{"compound": "CaSr3Ba2O6", "space_group": "C2, No. 5", "method": "MACE-MPA-0 (machine-learned potential)", "volume per atom [A^3/atom]": 18.4}
{"compound": "Bi5SbTe8S", "space_group": "Cm, No. 8", "method": "r2SCAN+D3(BJ)", "volume per atom [A^3/atom]": 33.8}
{"compound": "Zn4Mg4S3O2SeTe2", "space_group": "Pmm2, No. 25", "method": "r2SCAN", "volume per atom [A^3/atom]": 20.9}
{"compound": "Co3FeGe", "space_group": "Cmcm, No. 63", "method": "PET-OMat-S (machine-learned potential)", "volume per atom [A^3/atom]": 11.6}
{"compound": "CdSr2O3", "space_group": "Immm, No. 71", "method": "MACE-MPA-0 (machine-learned potential)", "volume per atom [A^3/atom]": 16.9}
{"compound": "SnRu4Ti2Ge", "space_group": "P4/mmm, No. 123", "method": "r2SCAN", "volume per atom [A^3/atom]": 14.6}
{"compound": "FrLi2As", "space_group": "Pmmn", "method": "r2SCAN+D3(BJ)+SOC", "volume per atom [A^3/atom]": 26.8}
{"compound": "BiInRh", "space_group": "F-43m, No. 216", "method": "r2SCAN+SOC", "volume per atom [A^3/atom]": 22.8}
{"compound": "Sc2IrCoGa4", "space_group": "Amm2", "method": "PBEsol", "volume per atom [A^3/atom]": 15.8}
{"compound": "Ga4TeSeS2", "space_group": "Cm, No. 8", "method": "r2SCAN+D3(BJ)", "volume per atom [A^3/atom]": 24.4}
{"compound": "Mg2SrO3", "space_group": "Immm, No. 71", "method": "SevenNet-l3i5 (machine-learned potential)", "volume per atom [A^3/atom]": 12.6}
{"compound": "Ni6CuAgSnPb11", "space_group": "Pm", "method": "r2SCAN", "volume per atom [A^3/atom]": 21.9}
{"compound": "GaAlAu2Zr2", "space_group": "P-4m2, No. 115", "method": "N12", "volume per atom [A^3/atom]": 20.2}
{"compound": "GaMgSrGe2", "space_group": "I-4m2, No. 119", "method": "PET-MAD-S 1.6 (machine-learned potential)", "volume per atom [A^3/atom]": 22.4}
{"compound": "BiNO4", "space_group": "Aem2", "method": "MACE-MPA-0+D3(BJ) (machine-learned potential)", "volume per atom [A^3/atom]": 13.3}
{"compound": "SnAgFrCl6", "space_group": "P312, No. 149", "method": "PBEsol", "volume per atom [A^3/atom]": 34.2}